DFT results

According to LDA (VWN), Zr3C2 in R-3m (on the lattice of Ta3C2) has an electronic density of states near the Fermi level (within about 0.2 eV) of 0.429 states/eV per atom.
At the SOGGA11 level, VMo5Al2 in P-4m2 shows an electronic density of states near the Fermi level (within about 0.2 eV) of 0.380 states/eV per atom.
At the HSE06 hybrid DFT level, cubic ZrCoNiZn in F-43m, no. 216 (uniaxial [111] strain of +0.5%) shows an electronic density of states near the Fermi level (within about 0.2 eV) of 0.659 states/eV per atom, an average band velocity magnitude at E_F of 3.976 10⁵ m/s, a strain energy per atom of 0.224 meV/atom and a uniaxial stress (tension positive) of 1.022 GPa.
At the r2SCAN meta-GGA level, hexagonal TiAs in P-6m2, no. 187 (biaxial ε_∥ = -3%, (0001) plane) shows an electronic density of states near the Fermi level (within about 0.2 eV) of 0.313 states/eV per atom, an average band velocity magnitude at E_F of 3.949 10⁵ m/s, an electron spin polarization in an energy window around E_F of 8.46 %, a largest local spin magnetic moment μ_spin of 0.657 Bohr magnetons, a strain energy per atom of 19.19 meV/atom and a mean in-plane stress σ_∥ (positive = tensile) of -6.103 GPa.
At the DFT (PBEsol) level, tetragonal CuO in P4₂/mmc, no. 131 shows an electronic density of states near the Fermi level (within about 0.2 eV) of 0.557 states/eV per atom, an average band velocity magnitude at E_F of 2.974 10⁵ m/s, a ħω_p (directional average) of 3.689 eV, a basal-plane Drude plasma energy ħω_p of 3.095 eV, a c-axis Drude plasma frequency of 4.655 eV and an orientation-averaged ρλ product of 12.00 10⁻¹⁶ Ω m².
At the r2SCAN meta-GGA level, trigonal Sc₃N₂ in P-3m1, no. 164 (ε_biax = +1.5% in the (0001) plane, all other strains zero) shows an electronic density of states near the Fermi level (within about 0.2 eV) of 0.328 states/eV per atom, a strain energy per atom of 7.412 meV/atom and a mean in-plane stress σ_∥ (positive = tensile) of 5.413 GPa.
At the r²SCAN+D3(BJ) level, orthorhombic CaScZn₄ in Pmmm, no. 47 (ε_biax = +2% in the (001) plane, all other strains zero) shows an electronic density of states near the Fermi level (within about 0.2 eV) of 0.521 states/eV per atom, a strain energy per atom of 7.072 meV/atom and a mean in-plane stress σ_∥ (positive = tensile) of 2.940 GPa.
According to PBEsol+SOC, tetragonal MgSm₂Y in P4mm, no. 99 has an electronic density of states near the Fermi level (within about 0.2 eV) of 4.578 states/eV per atom, a largest local spin magnetic moment μ_spin of 5.634 Bohr magnetons and a magnitude of the largest atomic orbital magnetic moment of 1.655 Bohr magnetons.
At the DFT-LDA level, tetragonal Pt₂Cu₅Ni in I4/mmm, no. 139 (remark: doubtful: the average over energy may be far from the value at the Fermi level itself, and can even change the other way) shows an electronic density of states near the Fermi level (within about 0.2 eV) of 0.753 states/eV per atom.
According to MS2, NbPt in P4/mmm has an electronic density of states near the Fermi level (within about 0.2 eV) of 0.555 states/eV per atom and an average band velocity magnitude at E_F of 6.406 10⁵ m/s.
At the HSE06 hybrid DFT level, hexagonal TaNiGe in P-6m2, no. 187 shows an electronic density of states near the Fermi level (within about 0.2 eV) of 0.322 states/eV per atom and an average band velocity magnitude at E_F of 3.967 10⁵ m/s.
At the HSE06 hybrid DFT level, trigonal CaScCu₂Pb₂ in P-3m1, no. 164 shows an electronic density of states near the Fermi level (within about 0.2 eV) of 0.353 states/eV per atom, a Voigt–Reuss–Hill shear modulus of 32.86 GPa, an E_VRH of 82.41 GPa, a C11 of 133.4 GPa, a C12 of 38.85 GPa and a C13 of 31.31 GPa.